Simulation summary

rock-salt scandium bismuthide(001) (Fm-3m), 14.9 Å thin film | PBE | density of states N(E) averaged over approximately E_F ± 0.2 eV 0.176 states/eV per atom
alpha-ZrSi (Pnma) | PBEsol | density of states N(E) averaged over approximately E_F ± 0.2 eV 0.266 states/eV per atom
tetragonal cerium platinum silicide CePt2Si2 (P4/nmm) | optB88-vdW | density of states N(E) averaged over approximately E_F ± 0.2 eV 0.793 states/eV per atom
rhombohedral tantalum niobium carbide TaNbC2(11-20) (R-3m), 9.4 Å thin film | PBEsol | density of states N(E) averaged over approximately E_F ± 0.2 eV 0.387 states/eV per atom
monoclinic tin antimonide Sn5Sb(010) (Cm), 12.1 Å thin film | rev-vdW-DF2 (remark: doubtful) | density of states N(E) averaged over approximately E_F ± 0.2 eV 0.414 states/eV per atom
C54 titanium disilicide(001) (Fddd), 4.3 Å thin film | PBEsol | density of states N(E) averaged over approximately E_F ± 0.2 eV 0.768 states/eV per atom
orthorhombic PtPdGeSi (Pmc2_1) | r2SCAN | density of states N(E) averaged over approximately E_F ± 0.2 eV 0.229 states/eV per atom
monoclinic Mo2SiGe(100) (P2_1), 9.9 Å thin film | PBE | density of states N(E) averaged over approximately E_F ± 0.2 eV 0.784 states/eV per atom
CsCl-type LiPd (Pm-3m), (110) surface, 6.2 Å film | PBEsol | density of states N(E) averaged over approximately E_F ± 0.2 eV 0.388 states/eV per atom
FeB-type titanium monoboride(001), 6.8 Å thin film | PBE | density of states N(E) averaged over approximately E_F ± 0.2 eV 0.819 states/eV per atom
Ga-Sn compound GaSn, (100) slab, slab thickness of about 11 Å | PBE | density of states N(E) averaged over approximately E_F ± 0.2 eV 0.503 states/eV per atom
C11b molybdenum disilicide(001), 11.7 Å thin film | LDA | density of states N(E) averaged over approximately E_F ± 0.2 eV 0.346 states/eV per atom